When vacancy-assisted chromium migration in IrO2 [P4_2/mnm, #136] (Ir sublattice, paired with V_Ir, rich limits at the elemental references or the onset of spontaneous vacancy formation, other compounds not considered) is calculated with RPBE on r²SCAN geometries (remark: the same calculation in r2SCAN missed its lab check; diffusion in real samples may be far faster), the activation energy of diffusion with equilibrium vacancies (Ir-rich) is 6.10 eV and the activation energy of diffusion with equilibrium vacancies (O-rich) is 4.27 eV. We ran r2SCAN on vacancy-assisted beryllium migration in NiSi [Pnma, #62] (Si-site species + V_Si pair, cell setting b < a < c, chemical-potential range cut off by elemental precipitation or spontaneous vacancies, stability against other compounds not imposed) (remark: this method missed its lab check; diffusion in real samples may be far faster) and found that its activation energy of diffusion with equilibrium vacancies (Ni-rich) is 1.75 eV and its activation energy of diffusion with equilibrium vacancies (Si-rich) is 2.69 eV. We ran optB86b-vdW on r²SCAN geometries on vacancy-assisted bismuth migration in WC [P-6m2, #187] (W sublattice, paired with V_W, rich limits at the elemental references or the onset of spontaneous vacancy formation, other compounds not considered) (remark: the same calculation in r2SCAN missed its lab check; diffusion in real samples may be far faster) and found that its activation energy of diffusion with equilibrium vacancies (W-rich) is 9.73 eV and its activation energy of diffusion with equilibrium vacancies (C-rich) is 9.23 eV. We ran RPBE on r²SCAN geometries on vacancy-assisted potassium migration in TiSi2 [Cmcm, #63] (replacing silicon, paired with a silicon vacancy, axes a < c < b, rich limits from the pure elements or spontaneous vacancy formation, competing compounds not considered) (remark: the same calculation in r2SCAN missed its lab check; diffusion in real samples may be far faster) and found that its activation energy of diffusion with equilibrium vacancies (Ti-rich) is 0.34 eV and its activation energy of diffusion with equilibrium vacancies (Si-rich) is 1.03 eV. When vacancy-assisted iridium migration in PtAl2 [Fm-3m, #225] (Al sublattice, paired with V_Al, rich limits at the elemental references or the onset of spontaneous vacancy formation, other compounds not considered) is calculated with r2SCAN (remark: this method missed its lab check; diffusion in real samples may be far faster), the activation energy of diffusion with equilibrium vacancies (Pt-rich) is 2.35 eV and the activation energy of diffusion with equilibrium vacancies (Al-rich) is 3.80 eV. When vacancy-assisted beryllium migration in RuTi [Pm-3m, #221] (Ti sublattice, paired with V_Ti, rich limits at the elemental references or the onset of spontaneous vacancy formation, other compounds not considered) is calculated with optB86b-vdW on r²SCAN geometries (remark: the same calculation in r2SCAN missed its lab check; may not be converged with the cell's size; an upper bound; diffusion in real samples may be far faster), the activation energy of diffusion with equilibrium vacancies (Ru-rich) is 4.97 eV and the activation energy of diffusion with equilibrium vacancies (Ti-rich) is 6.50 eV. When vacancy-assisted beryllium migration in Ni3Si [Pm-3m, #221] (Ni sublattice, paired with V_Ni, rich limits at the elemental references or the onset of spontaneous vacancy formation, other compounds not considered) is calculated with r2SCAN (remark: this method missed its lab check; an upper bound; diffusion in real samples may be far faster), the activation energy of diffusion with equilibrium vacancies (Ni-rich) is 2.65 eV and the activation energy of diffusion with equilibrium vacancies (Si-rich) is 2.07 eV. When vacancy-assisted iridium migration in MoSi2 [I4/mmm, #139] (Mo sublattice, paired with V_Mo, rich limits at the elemental references or the onset of spontaneous vacancy formation, other compounds not considered) is calculated with RPBE on r²SCAN geometries (remark: the same calculation in r2SCAN missed its lab check; may not be converged with the cell's size; an upper bound; diffusion in real samples may be far faster), the activation energy of diffusion with equilibrium vacancies (Mo-rich) is 8.99 eV and the activation energy of diffusion with equilibrium vacancies (Si-rich) is 7.61 eV.